MgCdTe2 (I-42d) | GGA-PBEsol | volume: 33.7 Å³/atom
PbCdSSe (R3m) | r2SCAN+rVV10 | volume: 28.1 Å³/atom
Ga3As2P (I-4m2) | GGA-PBE | volume: 22.7 Å³/atom
TiSiGe (P2/c) | GGA-PBEsol | volume: 14.6 Å³/atom